Computed values

When the (In_{Hf} + S_{O}) complex in monoclinic hafnium oxide (charge 0, spin 1/2, on the O site with 3 Hf at a mean 2.08 Å, about C1 symmetry, nucleus: O with 4 Hf at 2.15 to 2.24 Å, 2.85 Å from the atom with the most spin) is calculated with PBEsol on HSE06 geometries (remark: this charge is never the stable one), the ¹⁷O Fermi contact term is -9.71 MHz, the ¹⁷O anisotropic hfi parameter (A∥ − a)/2 is -6.87 MHz, the eQV_zz/h at the ¹⁷O nucleus is -0.59 MHz and the atomic spin population (Voronoi partitioning) is 0.047 electrons.